DFT results

Formula	Symmetry	Functional	Modulus of rigidity [GPa]	Elastic modulus [GPa]
LiCuPo	F-43m, no. 216	r²SCAN	28	72
FePd3	P63/mmc	r²SCAN	62	169
MnP-type PdGe	Pnma	r²SCAN	53	141
GeSiTe$_3$	P-31m, no. 162	r2SCAN+D4	13	33
Tl$_5$VO$_5$	P2$_1$, no. 4	r2SCAN+rVV10	10	27
ZnBeSe2	I-42d	r2SCAN+rVV10	41	105
γ-CuI	F-43m	r²SCAN	16	42
Fe4Si2Tm	Pnnm	r²SCAN	77	196